[r2SCAN] tetragonal ReGaSi (P4/nmm, tetragonal): V/N = 13.6 Å^3/atom